Calculated properties

With DFT-PBEsol, we obtain for a 2D form of SbAsO₄ (remark: doubtful) an orientationally averaged effective hole mass (harmonic average) of 0.592 m0.

Calculations on a sheet of MoSeTe (P-3m1) (3 layers) with DFT (LDA) yield an orientationally averaged effective hole mass (harmonic average) of 0.839 m0.

With r2SCAN+rVV10, we obtain for a sheet of PbZnO2 (P4mm) (1 layer) an orientationally averaged effective hole mass (harmonic average) of 0.550 m0.

Calculations on AuBr (P4₂/ncm, tetragonal) with r2SCAN+D3(BJ) yield an orientationally averaged effective hole mass (harmonic average) of 0.695 m0.

Calculations on ZrLi₂SiO₅ (P4/nmm, tetragonal) with revTPSS yield an orientationally averaged effective hole mass (harmonic average) of 1.506 m0.

With PBE+D3(BJ), we obtain for HfZrS3Se (Pm) an orientationally averaged effective hole mass (harmonic average) of 0.599 m0, a Hill-averaged shear modulus GH of 27.37 GPa and a Young's modulus E in the Hill approximation of 66.32 GPa.

With r2SCAN+rVV10, we obtain for a 2D form of BiSnSbTe₄ (C2/m, monoclinic) (2 layers) an orientationally averaged effective hole mass (harmonic average) of 0.291 m0.

With optB86b-vdW+U, we obtain for BaPbSn2O6 (Pmm2) (remark: doubtful) an orientationally averaged effective hole mass (harmonic average) of 1.262 m0.

With DFT-PBE, we obtain for In6AlGaP8 (P1) an orientationally averaged effective hole mass (harmonic average) of 0.187 m0 and a mixing energy relative to In₃GaP₄ and In₃AlP₄ in the Cm structure of 0.230 meV/atom.

Calculations on a 2D form of ordered Hf₀.₇₅Zr₀.₂₅Se₁.₂₅S₀.₇₅ with rev-vdW-DF2 yield an orientationally averaged effective hole mass (harmonic average) of 0.186 m0 and an E_mix (reference: Hf₃ZrS₈ and Hf₃ZrSe₈ sheets of the same type) of -0.770 meV/atom.

With DFT (r2SCAN), we obtain for ScLuY₂O₆ (R3, rhombohedral) (remark: doubtful) an orientationally averaged effective hole mass (harmonic average) of 1.405 m0.

Calculations on SnCsI₂Cl (P4/mmm, tetragonal) with optB88-vdW yield an orientationally averaged effective hole mass (harmonic average) of 0.074 m0, a Hill-averaged shear modulus GH of 8.68 GPa, a Young's modulus E in the Hill approximation of 22.60 GPa, a max. Γ phonon freq. (computed cell) of 52.59 cm⁻¹, a νH of 0.302 and a longitudinal wave velocity of the polycrystalline aggregate of 2.760 km/s.

Calculations on Na₂KN₉ (C2/m, monoclinic) with DFT-PBEsol yield an orientationally averaged effective hole mass (harmonic average) of 2.313 m0, a Hill-averaged shear modulus GH of 5.66 GPa, a Young's modulus E in the Hill approximation of 15.69 GPa, a max. Γ phonon freq. (computed cell) of 2234 cm⁻¹, a mixing energy relative to NaN₃ and KN₃ in the C2/m structure of 4.260 meV/atom and a νH of 0.387.

With DFT-PBE, we obtain for CdCaF₄ (Pmmn, orthorhombic) (remark: doubtful) an orientationally averaged effective hole mass (harmonic average) of 2.916 m0.

With vdW-DF-cx, we obtain for a 2D form of InTe (R3m, rhombohedral) (1 layer) an orientationally averaged effective hole mass (harmonic average) of 2.841 m0.

Calculations on BaSrCa4F12 (C2/m) with PBE+D3(BJ) (remark: doubtful) yield an orientationally averaged effective hole mass (harmonic average) of 2.548 m0.

Calculations on InGa2Al3P6 (Cm) with PBE+D4 yield an orientationally averaged effective hole mass (harmonic average) of 0.351 m0.

With DFT-PBEsol, we obtain for a 2D form of MnCdBr₃Cl (remark: doubtful) an orientationally averaged effective hole mass (harmonic average) of 1.029 m0.

Calculations on S (P3₁21, trigonal) with PBE+D3(BJ) yield an orientationally averaged effective hole mass (harmonic average) of 0.812 m0.

Calculations on Zn₂Mg₃CdO₆ (P1, triclinic) with PBE+D3 yield an orientationally averaged effective hole mass (harmonic average) of 0.940 m0.

Calculations on ScInCu₂O₄ (P3̄m1, trigonal) with DFT-PBEsol (remark: doubtful) yield an orientationally averaged effective hole mass (harmonic average) of 1.849 m0.

Calculations on ordered Cd₀.₇₅Hg₀.₂₅Te₀.₅S₀.₅ (Cm, monoclinic) with LAK yield an orientationally averaged effective hole mass (harmonic average) of 0.238 m0.

With DFT-PBE, we obtain for Sn₂ZrSiO₈ (Cm, monoclinic) (remark: doubtful) an orientationally averaged effective hole mass (harmonic average) of 7.001 m0.

Calculations on ordered BeZn₁.₅Cd₀.₅Te₃ (P1, triclinic) with DFT-PBEsol yield an orientationally averaged effective hole mass (harmonic average) of 0.241 m0, a Hill-averaged shear modulus GH of 25.75 GPa, a Young's modulus E in the Hill approximation of 66.19 GPa, a max. Γ phonon freq. (computed cell) of 458.1 cm⁻¹, a mixing energy relative to BeZn₂Te₃ and BeCd₂Te₃ in the Imm2 structure of 4.554 meV/atom and a νH of 0.285.